First-principles data

| Compound | Symmetry | System | Functional | Remark | Result |
|---|---|---|---|---|---|
| an extra O atom in amorphous Ni55W45 | - | mean over cells, no tunneling | r²SCAN + harmonic transition-state theory | not checked against measurements; the glass itself settled at a site, which makes this unsure; a cell of the glass isn't fully settled; the settled glass's own saddles weren't calculated, which makes the barrier unsure; a most stable site has a host atom moved to another place, and a lower one may have been missed; for H in metallic glasses such barriers are mostly above the measured ones; a learned potential made the glass; may be off by several orders of magnitude | decadic logarithm of the 25 °C diffusion constant in m²/s -39.5; decadic logarithm of the 100 °C diffusion constant in m²/s -32.9; decadic logarithm of the 400 °C diffusion constant in m²/s -21.3 |
| ZrSi$_2$ (zirconium disilicide) | No. 63 | He$_{\mathrm{i}}$ migration, transport along [010], the axis of lowest mobility | RPBE + harmonic transition-state theory on rescaled r²SCAN geometries and vibrations | not checked against measurements; most of the impurity would be trapped at vacancies, so a measured diffusivity would be lower; reaching this path from the most stable site may cost more | common logarithm of the diffusion constant in m² s⁻¹ at 100 °C -30.8; common logarithm of the diffusion constant in m² s⁻¹ at 400 °C -19.5; common logarithm of the diffusion constant in m² s⁻¹ at 800 °C -14.2; diffusion E$_a$ (local Arrhenius slope, 400 °C) 1.88 eV; base-10 logarithm of the Arrhenius prefactor for diffusion in m²/s at 400 °C -5.4 |
| Ti$_5$Si$_3$ (pentatitanium trisilicide) | No. 193 | S$_{\mathrm{i}}$ migration, fastest direction: [001] | PBEsol + harmonic transition-state theory on rescaled r²SCAN geometries and vibrations | not checked against measurements; a lower path may have been missed | common logarithm of the diffusion constant in m² s⁻¹ at 100 °C -51.9; common logarithm of the diffusion constant in m² s⁻¹ at 400 °C -31.5; common logarithm of the diffusion constant in m² s⁻¹ at 800 °C -22.1; diffusion E$_a$ (local Arrhenius slope, 400 °C) 3.37 eV; base-10 logarithm of the Arrhenius prefactor for diffusion in m²/s at 400 °C -6.3 |
| Ru (ruthenium) | No. 194 | S$_{\mathrm{i}}$ migration, transport along [001], the axis of lowest mobility | PBEsol + harmonic transition-state theory on rescaled r²SCAN geometries and vibrations | not checked against measurements; the small cell strains the interstitial, raising its energy; the small cell strains the saddle, raising its energy; most of the impurity would be trapped at vacancies, so a measured diffusivity would be lower | common logarithm of the diffusion constant in m² s⁻¹ at 100 °C -21.5; common logarithm of the diffusion constant in m² s⁻¹ at 400 °C -14.8; common logarithm of the diffusion constant in m² s⁻¹ at 800 °C -11.7; diffusion E$_a$ (local Arrhenius slope, 400 °C) 1.11 eV; base-10 logarithm of the Arrhenius prefactor for diffusion in m²/s at 400 °C -6.4 |